Calculated properties

We ran N12 on AuLuO$_{2}$ in P6$_{3}$/mmc, hexagonal and found that its volume is 15.5 Å³ per atom.